PdAu7In4 (P-1, triclinic) by DFT-r2SCAN → 4d-projected local density of states at the Fermi level per eV per palladium atom 0.24, 5d-projected local density of states at the Fermi level per eV per gold atom 0.083, 5s-projected local density of states at the Fermi level per eV per indium atom 0.12, 5p-projected local density of states at the Fermi level per eV per indium atom 0.40
PmSc(BO3)2 (R-3) by r2SCAN shifted to the HSE06 gap → refractive index n (λ → ∞) 1.79, high-frequency dielectric constant 3.19, refractive index at 589 nm 1.81, birefringence Δn at long wavelengths 0.058, Δn at 589 nm 0.060, constringence 55